Computed values

formula	space group	theory	result
K2TlZn2F7	I4/mmm	r²SCAN	electron effective mass 0.64 m_e
CaSb3O(PO4)3	P2_1/m	r²SCAN	electrons per atom (filled shells, O 2p) 5.0; band centre from the valence band top (filled shells, O 2p) -4.51 eV
BaAgIn5	P4/mmm	r²SCAN	field gradient Vzz (Ba) 2.02 ×10²¹ V/m²; field gradient's asymmetry (Ba) 0.00; quadrupole coupling size (Ba) 11.5 MHz; highest NQR line (Ba) 5.76 MHz
C16H20FeN14S2	P-1	r2SCAN+rVV10 shifted to the HSE06 gap	onset of direct absorption at 1 per μm 4.11 eV; computed onset above band gap 0.02 eV; onset of direct absorption at 10 per μm 4.31 eV; direct absorption at 589 nm 0.00 per μm; efficiency of an ideal solar cell 0.5 μm thick by direct absorption 0.0 %